Computed values

compound & space group & system & method & remark & result \\
\hline
wurtzite AlN & P63mc & Ca on Al's site next to Zn on Al's site, charge +1, spin 3/2, about Cs symmetry, nucleus: Zn with 4 N at 1.97 to 2.07 Å, part of the defect, 3.96 Å from the atom with the most spin & DD-PBE0 on HSE06 geometries & a state with opposed spins is lower; the ground state is unsure; the isotropic part lacks core polarization & isotropic ⁶⁷Zn hyperfine coupling a -13.1 MHz; axial ⁶⁷Zn hyperfine coupling b (A∥ = a + 2b) 2.13 MHz \\
amorphous In-Zn mixed oxide with a molar In-to-Zn ratio of 1:5 & - & Zn atom (bonded to 4 O; 3.73 Å from the defect) at an O vacancy (charge 0; the missing O was bonded to 1 In and 3 Zn; nearest metals In at 2.1 Å, Zn at 2.2 Å, Zn at 2.5 Å, Zn at 2.7 Å and Zn at 3.1 Å) & LAK on r²SCAN geometries & such values missed their lab check; a learned potential made the glass; it may ionize in a larger cell & quadrupole coupling C_Q of ⁶⁷Zn 27.0 MHz \\
WF6 adsorbed on fluorinated α-Al2O3(0001), with 5.1 terminal F and 5.1 bridging F per nm² & - & coverage 0.73 per nm², intact & r²SCAN+rVV10 & - & shortest bond from adsorbate W to surface F 2.19 Å; shortest bond from adsorbate F to surface Al 1.82 Å; largest change in W-F bond length on adsorption 0.256 Å \\
Mo & Im-3m & cleavage through a sheet of Be on Mo sites in the (100) plane, 2.52 Be per nm² or 1 per 4 primitive cells of the plane, neutral cell, cut between atomic planes 1.58 Å apart & PBEsol on rescaled r²SCAN geometries & not checked against measurements; may be of another magnetic state & change in the rigid work of separation per Be atom (from the pure crystal's) -1.43 eV; peak traction (in rigid separation, estimated at r2SCAN's peak opening) 40.7 GPa; relative change in the peak traction (from the pure crystal's, estimated at r2SCAN's peak opening) -3.6 % \\
EtSH adsorbed on Ge(111), with one H on each top Ge atom & - & molecular adsorption, coverage 0.80 nm⁻² & rev-vdW-DF2//r²SCAN+rVV10 & not checked against measurements & adsorption energy (negative if bound) -0.25 eV \\
single Cr adatom supported on a WSe₂ monolayer sheet & - & - & rev-vdW-DF2 & the same calculation in r2SCAN+rVV10 missed its lab check on metal adatoms; a closer site of lower spin may have been missed & adsorption energy from the free atom (negative if bound) -0.890 eV \\
CaMgSi₂O₆ with an amorphous structure & - & reaction Ca-O + H2 → Ca-H + H-O of one molecule with one Ca-O bond, representative site with a 2.33 Å Ca–O bond, target Ca bound to 8 O, leaving O bound to 1 Si, 1 Mg and 2 Ca inclined at 84°, 91° and 140° to the bond & r²SCAN+rVV10 & this method missed its lab check on reaction energies; a learned potential made the glass; other bonds change too; the search is unsure in glasses with a metal & reaction energy (from the free gas and the empty glass, negative if favourable) 1.94 eV \\
SrF₂ (111) surface & - & reaction Sr(OiPr)* + F* + iPrOH(g) → Sr(OiPr)2* + HF(g) at a top Sr atom (originally bonded to 7 F), simulation cell with a 1.29 nm² cross-section parallel to the surface & r²SCAN+rVV10 & not checked against measurements & reaction energy of the ligand's uptake 0.70 eV \\
glassy Ga₂O₃ & - & O atom (neighbours Ga at 1.85 Å (which has 2 O), Ga at 1.90 Å (5 O), Ga at 1.95 Å (6 O); 2.85 Å from the defect) at an O vacancy holding one H (charge 0; as H on metal; the missing O was bonded to 3 Ga; nearest metals Ga at 1.9 Å, Ga at 2.2 Å, Ga at 2.3 Å, Ga at 3.0 Å and Ga at 3.5 Å) & LAK on r²SCAN geometries & a learned potential made the glass; this form is never the stable one in HSE06 & net s spin on the atom (in its PAW sphere) 0.010 electrons; net p spin on the atom (in its PAW sphere) 0.075 electrons \\
Si0.5Ge0.5(100)-(2×1), with one Cl on each dimer atom & - & recoil ejection of SiCl from the surface, kick along the outward normal to the group SiCl as a whole, which has 2 Si-Si and 1 Si-Ge bonds to the surface and whose Si lies 2.10 Å below the highest atom, 1.22 nm² cell at 0 K & DFT-r2SCAN & - & mean length of its Si-Si bonds to the surface (before the kick) 2.35 Å; length of its Si-Ge bond to the surface (before the kick) 2.47 Å; Si-Cl bond length within the group (before the kick) 2.05 Å; total Bader charge of the group (before the kick) 0.03 e \\
unsupported 6-cation-layer (100) slab cleaved from ferroelectric o-Hf₀.₅Zr₀.₅O₂ (Pca21) & - & polarization along c, layer-ordered Hf/Zr, 1×2 surface cell, clean faces, 1 Ca on Hf sites and 1 O vacancy per 51 Å², dopants in the surface cation layer on the side whose vacuum level was lower in the undoped film & r²SCAN+rVV10 & not checked against measurements; the k-mesh can miss a band edge & ionisation energy (face with the higher vacuum level before doping) 7.59 eV; ionisation energy (face with the lower vacuum level before doping) 6.71 eV; electron affinity (face with the higher vacuum level before doping) 3.44 eV; electron affinity (face with the lower vacuum level before doping) 2.57 eV; calculated band gap (counting any surface states) 4.14 eV \\
the aqueous reaction H3PO4 + Cd(OH)(TeH)(H2O)2 → P(O)(OH)2(OCd(OH)(H2O)2) + TeH2 & - & undissociated molecules at 1 mol/L in pure water, no explicit solvent & LC-ωPBE-D3(BJ)/SMD//B3LYP-D4 & checked against only a few measurements & Gibbs energy of reaction at 25 °C 16.8 kJ/mol \\